First-principles data

Task: estimate the v2-sregTM result for Fe2S3 (R-3c, No. 167).
Answer: electronic DOS in a window of about ±0.4 eV centered on the Fermi energy 0.675 states/eV per atom

Task: estimate the BLYP result for VW3Co4Ge4 (Pm, No. 6) (remark: doubtful: it includes the strain energy of another functional's geometry).
Answer: enthalpy of mixing ΔH_mix from the Pnma end members VCoGe and WCoGe -4.570 meV atom⁻¹

Q: What does PBEsol give for germanium replacing aluminum (site 4 of 6) in Al3As2Sb (P1, No. 1) (1 in 12)?
A: The ΔE_sub is 1.19 eV.

Task: estimate the r²SCAN+SOC result for scandium replacing hafnium in Hf2Ga2Al (P4/mbm, No. 127) (1 in 16) (remark: doubtful: it includes the strain energy of another functional's geometry).
Answer: ΔE_sub -0.52 eV

Q: What does r²SCAN+SOC give for Sc2Pd2Sn (R-3m, No. 166)?
A: The calculated band gap Eg is 0.00 eV.

Q: What does MACE-MPA-0 (machine-learned potential) give for Zr3TiAs4(11-20) surface (P3m1, No. 156) (5.6 Å film)?
A: The surface energy is 1.35 J/m2.

Q: What does HSE06 give for CsHg2InSe4(010) surface (I222, No. 23) (12.6 Å film)?
A: The VBM depth below vacuum is 6.31 eV.

Q: What does r²SCAN give for a neutral vacant gallium site in Ni2GaGeO6 (R3, No. 146) (40-atom cell)?
A: The average outward movement of the atoms coordinating the defect site is 0.118 Å and the largest displacement of a host atom is 0.158 Å.

Q: What does BLYP give for CsSrCl3(100) surface (P4/mbm, No. 127) (3.9 Å film)?
A: The VBM depth below vacuum is 5.63 eV.

Task: estimate the PBEsol result for PtPdAgB(11-20) surface (R3m, No. 160) (4.6 Å film).
Answer: surface energy 1.61 J/m2

Q: What does r²SCAN give for a neutral magnesium self-interstitial in MgCr5S8 (I-4m2, No. 119) (28-atom cell)?
A: The electronic DOS in a window of about ±0.4 eV centered on the Fermi energy is 0.151 states/eV per atom, the spin polarization P close to the Fermi level is 97.28 %, the total spin magnetic moment of the cell is 34 μ_B and the maximum site-projected spin moment is 3.591 μ_B.

Task: estimate the PBEsol result for titanium replacing zirconium in Heusler ZrCo2Al (1 in 8).
Answer: electronic DOS in a window of about ±0.4 eV centered on the Fermi energy 0.601 states/eV per atom, spin polarization P close to the Fermi level 31.52 %, total spin magnetic moment of the cell 7.704 μ_B and maximum site-projected spin moment 0.560 μ_B